{"compound": "CuCo7", "space_group": "P4/mmm", "system": "-1.5% biaxial strain in the (001) plane, other dimensions held", "method": "PBEsol", "density of states within about 0.2 eV of the Fermi level [states/eV per atom]": 1.107, "spin polarisation near the Fermi level [%]": -71.37, "largest spin moment on one atom [μB]": 1.625}
{"compound": "HfNbTi₂Si₄", "space_group": "Pmm2, orthorhombic", "method": "PBE", "density of states within about 0.2 eV of the Fermi level [states/eV per atom]": 0.587}
{"compound": "LaNdH6", "space_group": "R-3m", "system": "+0.75% biaxial strain in the (0001) plane", "method": "LDA", "density of states within about 0.2 eV of the Fermi level [states/eV per atom]": 0.778, "spin polarisation near the Fermi level [%]": 96.99, "largest spin moment on one atom [μB]": 2.948, "energy relative to the unstrained cell [meV/atom]": 0.635, "mean in-plane stress, positive in tension [GPa]": 1.682}
{"compound": "TiPdZn₂", "space_group": "Fm3̄m, cubic", "method": "LAK", "density of states within about 0.2 eV of the Fermi level [states/eV per atom]": 0.460, "mean Fermi velocity [10⁵ m/s]": 3.223}
{"compound": "LaB6", "space_group": "Pm-3m", "method": "r²SCAN", "density of states within about 0.2 eV of the Fermi level [states/eV per atom]": 0.125}
{"compound": "SiC", "space_group": "I4̄m2, tetragonal", "method": "PBEsol", "density of states within about 0.2 eV of the Fermi level [states/eV per atom]": 0.216}
{"compound": "Ir7Ni", "space_group": "C2/m", "system": "+2.4% biaxial strain in the (100) plane", "method": "TPSS", "density of states within about 0.2 eV of the Fermi level [states/eV per atom]": 1.190, "energy relative to the unstrained cell [meV/atom]": 34.70, "mean in-plane stress, positive in tension [GPa]": 15.80}
{"compound": "Ag2CuSn", "space_group": "Pmn21", "method": "PBE", "density of states within about 0.2 eV of the Fermi level [states/eV per atom]": 0.274}
{"compound": "Cu₂PdSn", "space_group": "P2₁/m, monoclinic", "method": "TPSS", "density of states within about 0.2 eV of the Fermi level [states/eV per atom]": 0.355}
{"compound": "WTe2", "system": "sheet", "method": "PBE", "density of states within about 0.2 eV of the Fermi level [states/eV per atom]": 0.149}
{"compound": "CoZn", "space_group": "P6̄m2, hexagonal", "system": "+2.25% biaxial strain in the (0001) plane, other dimensions held", "method": "PBE", "density of states within about 0.2 eV of the Fermi level [states/eV per atom]": 1.157, "mean Fermi velocity [10⁵ m/s]": 2.546, "spin polarisation near the Fermi level [%]": -69.70, "largest spin moment on one atom [μB]": 1.484, "energy relative to the unstrained cell [meV/atom]": 12.65, "mean in-plane stress, positive in tension [GPa]": 6.841}
{"compound": "diamond cubic Sn", "system": "+1.5% biaxial strain in the (001) plane, other dimensions held", "method": "PBEsol", "density of states within about 0.2 eV of the Fermi level [states/eV per atom]": 0.087, "energy relative to the unstrained cell [meV/atom]": 4.272, "mean in-plane stress, positive in tension [GPa]": 1.266}
{"compound": "BaSrAl7Ge", "space_group": "P4mm", "system": "+2% biaxial strain in the (001) plane", "method": "PBE+D3", "density of states within about 0.2 eV of the Fermi level [states/eV per atom]": 0.329}
{"compound": "Fe₂Co₂N", "space_group": "P4/mmm, tetragonal", "system": "at 5 GPa", "method": "PBE", "density of states within about 0.2 eV of the Fermi level [states/eV per atom]": 0.868, "largest spin moment on one atom [μB]": 2.173}
{"compound": "TaVC", "space_group": "P3m1, trigonal", "method": "PBEsol", "density of states within about 0.2 eV of the Fermi level [states/eV per atom]": 0.394, "mean Fermi velocity [10⁵ m/s]": 2.583}
{"compound": "NbTe₂", "system": "2D sheet", "method": "PBEsol", "density of states within about 0.2 eV of the Fermi level [states/eV per atom]": 1.160, "mean in-plane Young's modulus of the sheet [N/m]": 37.71}
{"compound": "SnPb2Ge3", "space_group": "I-4m2", "system": "+4.5% uniaxial strain along [100], other dimensions held", "method": "PBEsol", "density of states within about 0.2 eV of the Fermi level [states/eV per atom]": 0.157, "energy relative to the unstrained cell [meV/atom]": 13.60, "uniaxial stress, positive in tension [GPa]": 3.194}
{"compound": "WMnP₂Br₂", "space_group": "P6̄m2, hexagonal", "system": "on the lattice of WMoP2Br2", "method": "PBE", "density of states within about 0.2 eV of the Fermi level [states/eV per atom]": 0.668, "spin polarisation near the Fermi level [%]": -13.76, "largest spin moment on one atom [μB]": 4.541}
{"compound": "A15 V₃Ga", "system": "spins alternating (111) planes", "method": "PBEsol", "density of states within about 0.2 eV of the Fermi level [states/eV per atom]": 1.855, "largest spin moment on one atom [μB]": 0.000, "energy relative to the ferromagnetic start [meV per V atom]": 0.00}
{"compound": "In₂Au₃Sb₅", "space_group": "R3m, rhombohedral", "method": "RPBE", "density of states within about 0.2 eV of the Fermi level [states/eV per atom]": 0.656}
{"compound": "HfZrSe2Te2", "space_group": "Pm", "system": "-2.4% uniaxial strain along [001]", "method": "PBE+D3(BJ)", "density of states within about 0.2 eV of the Fermi level [states/eV per atom]": 0.229, "energy relative to the unstrained cell [meV/atom]": 4.319, "uniaxial stress, positive in tension [GPa]": -2.089}
{"compound": "TaS₂", "system": "2D sheet, +3% biaxial strain in its plane", "method": "revPBE+SOC", "density of states within about 0.2 eV of the Fermi level [states/eV per atom]": 0.575}
{"compound": "TaTiSi₂", "space_group": "P2₁/m, monoclinic", "system": "on the lattice of HfTiSi2", "method": "PBEsol", "density of states within about 0.2 eV of the Fermi level [states/eV per atom]": 0.576}
{"compound": "Co₂Ni₃Cu₂", "space_group": "Cm, monoclinic", "system": "+1.6% uniaxial strain along [001], other dimensions held", "method": "PBEsol", "density of states within about 0.2 eV of the Fermi level [states/eV per atom]": 1.132, "spin polarisation near the Fermi level [%]": -68.52, "largest spin moment on one atom [μB]": 1.683, "energy relative to the unstrained cell [meV/atom]": 2.584, "uniaxial stress, positive in tension [GPa]": 4.660}